B3LYP-D4/C-PCM gives INT2 for Ge–Si bond cleavage in Ge(SiH₃)₂F-SiH₃ (SiGe cluster model) by aqueous OH⁻ (3 further explicit waters, etchant at 1 mol/L, associative path; at this point: with the bond broken and a new group on the center) an internuclear distance of the scissile Ge–Si bond to the leaving group of 3.478 Å, a new Ge–O bond length of 1.819 Å and an angle between the newly bound group and the leaving group at the reaction center of 103 °.